At the RPBE level, H2S adsorbed on bare Mo(110) (coverage 0.89 per nm², reacted: split into S (on Mo) and 2 × H (on Mo), 2 S-H bonds opened) (remark: the same calculation in r2SCAN+rVV10 missed its lab check; other products may be lower) shows a ΔE$_{ads}$, reactive, from the gas phase (exothermic < 0) of -3.80 eV. According to ωB97X-D3(BJ), gaseous InCl2(OtBu) (name: (tert-butoxo)dichloroindium) has an In–Cl distance (center to ligand) of 2.292 Å, a distance between In and O of 1.950 Å, a Cl-In-Cl bond angle of 117 deg, a smallest angle between In–Cl and In–O bonds at the same In atom of 117 deg and a largest Cl–In–O bond angle of 127 deg.